DFT results

CsRbAu₂ZrTe₄ (space group P2) | r2SCAN+rVV10 | conduction-band density-of-states effective mass: 0.77 m_0 | effective density of states in the conduction band at 300 K: 1.7e+19 cm^-3 | E_CB2 − E_CB1: 0.57 eV | effective hole mass: 0.89 m_0 | hole density-of-states effective mass: 1.1 m_0 | valence-band effective DOS at 300 K: 3e+19 cm^-3
Sr₆Bi₂Al₁₂O₂₇ (space group R3) | DFT (r2SCAN) | conduction-band density-of-states effective mass: 2.9 m_0 | effective density of states in the conduction band at 300 K: 1.2e+20 cm^-3 | E_CB2 − E_CB1: 0.01 eV | effective hole mass: 11 m_0 | hole density-of-states effective mass: 10 m_0 | valence-band effective DOS at 300 K: 8e+20 cm^-3
(NH4)2ReF6 (space group P-3m1) | r2SCAN+rVV10 | conduction-band density-of-states effective mass: 24 m_0 | effective density of states in the conduction band at 300 K: 3e+21 cm^-3 | energy offset of the next same-spin conduction band: 0.00 eV | effective hole mass: 30 m_0 | hole density-of-states effective mass: 25 m_0 | valence-band effective DOS at 300 K: 3.2e+21 cm^-3
CsNiGaF6 (space group Imma) | r2SCAN+U | conduction-band density-of-states effective mass: 0.91 m_0 | effective density of states in the conduction band at 300 K: 2.2e+19 cm^-3 | energy offset of the next same-spin conduction band: 0.12 eV | effective hole mass: 5.1 m_0 | hole density-of-states effective mass: 11 m_0 | valence-band effective DOS at 300 K: 9.4e+20 cm^-3
Cs2RbSb2Br9 (space group P-3m1) | r2SCAN+rVV10 | conduction-band density-of-states effective mass: 0.66 m_0 | effective density of states in the conduction band at 300 K: 1.4e+19 cm^-3 | E_CB2 − E_CB1: 0.28 eV | effective hole mass: 0.94 m_0 | hole density-of-states effective mass: 2.2 m_0 | valence-band effective DOS at 300 K: 8.1e+19 cm^-3
lanthanum niobate (LaNbO₄) (space group Cmc2₁) | DFT (r2SCAN) | conduction-band density-of-states effective mass: 3.7 m_0 | effective density of states in the conduction band at 300 K: 1.8e+20 cm^-3 | E_CB2 − E_CB1: 0.00 eV | effective hole mass: 3.4 m_0 | hole density-of-states effective mass: 10 m_0 | valence-band effective DOS at 300 K: 8.2e+20 cm^-3
KNaPb₂F₆ (space group P2₁/c) | DFT (r2SCAN) | conduction-band density-of-states effective mass: 0.90 m_0 | effective density of states in the conduction band at 300 K: 2.1e+19 cm^-3 | E_CB2 − E_CB1: 0.90 eV | effective hole mass: 1.6 m_0 | hole density-of-states effective mass: 2.4 m_0 | valence-band effective DOS at 300 K: 9.3e+19 cm^-3
Ca₂Al₃O₅(OH)₃ (space group Cmce) | DFT (r2SCAN) | conduction-band density-of-states effective mass: 0.44 m_0 | effective density of states in the conduction band at 300 K: 7.4e+18 cm^-3 | E_CB2 − E_CB1: 1.07 eV | effective hole mass: 8.1 m_0 | hole density-of-states effective mass: 5.9 m_0 | valence-band effective DOS at 300 K: 3.6e+20 cm^-3
CmBrCl₂ (space group Pm) | r2SCAN+rVV10 | conduction-band density-of-states effective mass: 28 m_0 | effective density of states in the conduction band at 300 K: 3.7e+21 cm^-3 | energy offset of the next same-spin conduction band: 0.00 eV | effective hole mass: 4.5 m_0 | hole density-of-states effective mass: 5.3 m_0 | valence-band effective DOS at 300 K: 3e+20 cm^-3
Na₂AgCdCl₅ (space group Cmc2₁) | r2SCAN+rVV10 | conduction-band density-of-states effective mass: 0.39 m_0 | effective density of states in the conduction band at 300 K: 6.2e+18 cm^-3 | E_CB2 − E_CB1: 0.80 eV | effective hole mass: 6.7 m_0 | hole density-of-states effective mass: 9.4 m_0 | valence-band effective DOS at 300 K: 7.2e+20 cm^-3
K₃GdBr₃Cl₃ (space group R3) | r2SCAN+rVV10 | conduction-band density-of-states effective mass: 28 m_0 | effective density of states in the conduction band at 300 K: 3.7e+21 cm^-3 | energy offset of the next same-spin conduction band: 0.06 eV | opposite-spin CB edge relative to the overall CB minimum: 1.23 eV | effective hole mass: 8.3 m_0 | hole density-of-states effective mass: 10 m_0
CaPb2Cl6 (space group P42/mnm) | r2SCAN+rVV10 | conduction-band density-of-states effective mass: 4.5 m_0 | effective density of states in the conduction band at 300 K: 2.4e+20 cm^-3 | E_CB2 − E_CB1: 0.00 eV | effective hole mass: 1.6 m_0 | hole density-of-states effective mass: 1.9 m_0 | valence-band effective DOS at 300 K: 6.8e+19 cm^-3
KCu₂VS₄ (space group Ama2) | DFT (r2SCAN) | conduction-band density-of-states effective mass: 5.6 m_0 | effective density of states in the conduction band at 300 K: 3.3e+20 cm^-3 | E_CB2 − E_CB1: 0.00 eV | effective hole mass: 1.7 m_0 | hole density-of-states effective mass: 2.4 m_0 | valence-band effective DOS at 300 K: 9.6e+19 cm^-3
C₆H₂₀N₂O₉Pt (space group P-1) | r2SCAN+rVV10 | conduction-band density-of-states effective mass: 15 m_0 | effective density of states in the conduction band at 300 K: 1.5e+21 cm^-3 | E_CB2 − E_CB1: 0.01 eV | effective hole mass: 42 m_0 | hole density-of-states effective mass: 16 m_0 | valence-band effective DOS at 300 K: 1.6e+21 cm^-3
lithium iron nitride (Li₃FeN₂) (space group Ibam) | DFT (r2SCAN) | conduction-band density-of-states effective mass: 7.4 m_0 | effective density of states in the conduction band at 300 K: 5.1e+20 cm^-3 | energy offset of the next same-spin conduction band: 0.05 eV | effective hole mass: 3.9 m_0 | hole density-of-states effective mass: 8.8 m_0 | valence-band effective DOS at 300 K: 6.5e+20 cm^-3
CdMn₂(P₂O₇)₂ (space group P-1) | r2SCAN+U | conduction-band density-of-states effective mass: 8.8 m_0 | effective density of states in the conduction band at 300 K: 6.5e+20 cm^-3 | energy offset of the next same-spin conduction band: 0.51 eV | effective hole mass: 6.8 m_0 | hole density-of-states effective mass: 6.6 m_0 | valence-band effective DOS at 300 K: 4.2e+20 cm^-3
ZnCrO(PO₄) (space group C2/c) | r2SCAN+U | conduction-band density-of-states effective mass: 2.9 m_0 | effective density of states in the conduction band at 300 K: 1.2e+20 cm^-3 | energy offset of the next same-spin conduction band: 0.18 eV | effective hole mass: 6.7 m_0 | hole density-of-states effective mass: 13 m_0 | valence-band effective DOS at 300 K: 1.2e+21 cm^-3
AgMo₃O₄(PO₄)₃ (space group P-1) | r2SCAN+U | conduction-band density-of-states effective mass: 8.9 m_0 | effective density of states in the conduction band at 300 K: 6.6e+20 cm^-3 | energy offset of the next same-spin conduction band: 0.00 eV | effective hole mass: 49 m_0 | hole density-of-states effective mass: 13 m_0 | valence-band effective DOS at 300 K: 1.2e+21 cm^-3
potassium hexafluorohafnate (K₂HfF₆) (space group Fm-3m) | DFT (r2SCAN) | conduction-band density-of-states effective mass: 0.57 m_0 | effective density of states in the conduction band at 300 K: 1.1e+19 cm^-3 | E_CB2 − E_CB1: 0.48 eV | effective hole mass: 7.9 m_0 | hole density-of-states effective mass: 24 m_0 | valence-band effective DOS at 300 K: 2.9e+21 cm^-3
C₁₂H₉ClN₄OS (space group P-1) | r2SCAN+rVV10 | conduction-band density-of-states effective mass: 7.1 m_0 | effective density of states in the conduction band at 300 K: 4.8e+20 cm^-3 | E_CB2 − E_CB1: 0.09 eV | hole density-of-states effective mass: 18 m_0 | valence-band effective DOS at 300 K: 2e+21 cm^-3 | energy offset between the first and second valence bands: 0.13 eV
Cs2NaZrBr6 (space group Fm-3m) | r2SCAN+rVV10 | conduction-band density-of-states effective mass: 5.9 m_0 | effective density of states in the conduction band at 300 K: 3.6e+20 cm^-3 | energy offset of the next same-spin conduction band: 0.00 eV | effective hole mass: 6.2 m_0 | hole density-of-states effective mass: 5.2 m_0 | valence-band effective DOS at 300 K: 3e+20 cm^-3
Rb₂CoMnBr₆ (space group P-1) | r2SCAN+U+rVV10 | conduction-band density-of-states effective mass: 0.93 m_0 | effective density of states in the conduction band at 300 K: 2.3e+19 cm^-3 | energy offset of the next same-spin conduction band: 0.14 eV | opposite-spin CB edge relative to the overall CB minimum: 1.17 eV | effective hole mass: 1.8 m_0 | hole density-of-states effective mass: 2.6 m_0
CrSbPoO6 (space group P-31c) | r2SCAN+U | conduction-band density-of-states effective mass: 1.4 m_0 | effective density of states in the conduction band at 300 K: 4e+19 cm^-3 | energy offset of the next same-spin conduction band: 0.00 eV | effective hole mass: 5.6 m_0 | hole density-of-states effective mass: 6.8 m_0 | valence-band effective DOS at 300 K: 4.5e+20 cm^-3
LiBaCeTe3 (space group Cmcm) | r2SCAN+rVV10 | conduction-band density-of-states effective mass: 0.62 m_0 | effective density of states in the conduction band at 300 K: 1.2e+19 cm^-3 | energy offset of the next same-spin conduction band: 0.18 eV | hole density-of-states effective mass: 30 m_0 | valence-band effective DOS at 300 K: 4.2e+21 cm^-3 | VB1–VB2 splitting in the spin channel of the VBM: 0.00 eV